DFT results

compound & case & theory & remark & result \\
\hline
dried amorphous SiO$_2$ with 1.4 × 10¹⁴ free OH/cm² and strained, exposed surface Si & tetrakis(ethylmethylamido)hafnium adsorbed, 1.45 nm² supercell, gas pressure 10 Pa & transition-state theory on optB88-vdW//r²SCAN+rVV10 & not checked against measurements; one patch of a glass that a learned potential made; the slab has a lower form & log10 of the equilibrium site occupancy (fraction of sites) by the intact molecule at 250 °C, neglecting reactions 0.0 \\
Ga–O bond rupture upon HF$_2$⁻ attack on the Ga-silicate model compound Ga(OH)$_2$(H$_2$O)-OSi(OH)$_3$ in aqueous media & 3 extra explicit H2O, [etchant] = 1 M, incoming ligand coordinates to the metal first & B3LYP-D4/C-PCM & this method missed its lab check; the metal has fewer neighbors than in many solids, so may react far more easily than its film; the metal may hold too few waters; ωB97M-V's barriers on metals are below measured ones; forms with a further bridge, which can be much lower, were left out & rise in G at 25 °C evaluated between the same two points as the ωB97M-V barrier 29.7 kJ mol⁻¹ \\
amorphous indium gallium zinc oxide with an atomic ratio of In:Ga:Zn = 2:1:1 & O atom (bonded to 2 In, 1 Ga and 1 Zn; 3.92 Å from the defect) at an O vacancy (charge +2; the missing O was bonded to 2 In and 1 Zn; nearest metals In at 2.5 Å, In at 2.5 Å, Zn at 2.6 Å, Ga at 2.7 Å and Ga at 3.4 Å) & LAK on r²SCAN geometries & such values missed their lab check; a learned potential made the glass & ¹⁷O quadrupolar coupling constant C_Q -1.33 MHz \\
amorphous indium gallium zinc oxide with an atomic ratio of In:Ga:Zn = 1:2:1 & O atom (bonded to 2 In and 2 Ga; 3.87 Å from the defect) at an O vacancy (charge +2; the missing O was bonded to 1 In and 2 Ga; nearest metals In at 1.8 Å, Ga at 1.9 Å, Ga at 2.2 Å, Ga at 3.5 Å and Zn at 3.7 Å) & LAK on r²SCAN geometries & such values missed their lab check; a learned potential made the glass; includes a lasting rearrangement of the glass; the sign means little, as η is near 1 & ¹⁷O quadrupolar coupling constant C_Q -1.56 MHz \\
MoS$_2$/WS$_2$/MoS$_2$ trilayer with AbA BaB AbA stacking & stacking sequence read from the bottom up, capital letters denote anions, lattice-matched by strain & rev-vdW-DF2 with spin-orbit coupling & not checked against measurements & Γ-point valence band edge referenced to the upper vacuum level -5.520 eV; contribution of layer 1 from the bottom to the valence band maximum 18 %; contribution of layer 2 from the bottom to the valence band maximum 64 %; contribution of layer 3 from the bottom to the valence band maximum 18 %; E$_{CBM}$ at wave vector 0.53 × ΓK w.r.t. the vacuum above the top surface -4.484 eV; fraction of the CBM probability density in layer 1 from the bottom 29 % \\
amorphous indium gallium zinc oxide with an atomic ratio of In:Ga:Zn = 1:4:1 & O atom (neighbours Ga at 1.84 Å (which has 5 O), Ga at 2.09 Å (4 O), Ga at 2.21 Å (6 O), In at 2.27 Å (5 O); 2.27 Å from the defect) at an O vacancy (charge +1; the missing O was bonded to 3 Ga; nearest metals Ga at 1.8 Å, Ga at 2.0 Å, Ga at 2.2 Å, Ga at 3.1 Å and Zn at 3.1 Å) & LAK on r²SCAN geometries & a learned potential made the glass; it may ionize in a larger cell; this form is never the stable one in HSE06 & spin-up minus spin-down s-electron count in the atomic PAW sphere 0.011 electrons; p-electron spin moment of the atom within its PAW sphere 0.066 electrons \\
O-vacancy defect in low-density a-InGaZnO$_4$ (5.53 g cm⁻³) & simulation cell of 168 atoms, sample ID 5, Fermi level at the conduction band bottom, energies vs. ½O$_2$ & r²SCAN & a learned potential made the glass; not checked against measurements; corrected for the glass's own relaxation & formation energy of the most stable site plus percolation barrier for migration, charge +2 3.68 eV \\
bare Co(0001) surface & reaction Ru(tmm)(CO)3 → Ru(tmm)(CO)2* + CO* (Ru(tmm)(CO)3 = tricarbonyl(trimethylenemethane)ruthenium) at a full inhibitor layer of (dimethylamino)trimethylsilane (bound by SiMe3(NMe2) → SiC5H14N* + ½ H2; 2.0 per nm²), less one molecule per cell,, in-plane cell area 1.47 nm² & r²SCAN+rVV10 & not checked against measurements; from a constrained structure, not a true saddle & saddle-point energy relative to the isolated reactants -2.96 eV; E$_{TS}$ − E$_{IS}$, with the adsorbed state as initial state (IS) 0.17 eV; shift of the transition-state energy by the inhibitor, inhibited less uninhibited surface, each at its best site -0.29 eV \\